Computed values

HSE predicts that the F(C)-Va(C) complex in 4H-silicon carbide (4H polytype, charge 0, spin 1/2, on the quasi-cubic site of C and the quasi-cubic site of C, about C1 symmetry, nucleus: C with 4 Si at 1.86 to 1.89 Å, 4.57 Å from the atom with the most spin) has an isotropic ¹³C hyperfine coupling a of 24.7 MHz, an axial ¹³C hyperfine coupling b (A∥ = a + 2b) of 0.80 MHz, a net spin on the atom (in its Voronoi cell) of 0.012 electrons, a net s spin on the atom (in its PAW sphere) of 0.003 electrons and a net p spin on the atom (in its PAW sphere) of 0.004 electrons.